[DFT-r2SCAN] Rb2HgP [R-3m]: modulus of rigidity = 8 GPa, Young's modulus (Y) = 22 GPa
[r2SCAN+U] monoclinic FeRuTcO6 [C2]: modulus of rigidity = 94 GPa, Young's modulus (Y) = 244 GPa
[DFT-r2SCAN] Cr2B [I4/mcm]: modulus of rigidity = 204.7 GPa, Young's modulus (Y) = 504 GPa
[DFT-r2SCAN] trigonal FeNi2Al3 [P-3m1]: modulus of rigidity = 95 GPa, Young's modulus (Y) = 238 GPa
[DFT-r2SCAN] orthorhombic CrNiSi [Pnma]: modulus of rigidity = 85 GPa, Young's modulus (Y) = 216 GPa
[DFT-r2SCAN] orthorhombic MoMn2C [C2221]: modulus of rigidity = 92 GPa, Young's modulus (Y) = 232 GPa
[DFT-r2SCAN] cubic NiPd6In [Fm-3m]: modulus of rigidity = 46 GPa, Young's modulus (Y) = 126 GPa
[DFT-r2SCAN] monoclinic La2Co4Cu5Ag [C2/m]: modulus of rigidity = 37 GPa, Young's modulus (Y) = 100 GPa
[DFT-r2SCAN] hexagonal Ba2MgIrO6 [P63mc]: modulus of rigidity = 58 GPa, Young's modulus (Y) = 145 GPa
[DFT-r2SCAN] β-Li3PO4: modulus of rigidity = 46 GPa, Young's modulus (Y) = 115 GPa
[r2SCAN+U] orthorhombic BaVF4 [Cmc21]: modulus of rigidity = 26 GPa, Young's modulus (Y) = 67 GPa
[DFT-r2SCAN] Zr2MoN3 [P-62m]: modulus of rigidity = 144 GPa, Young's modulus (Y) = 363 GPa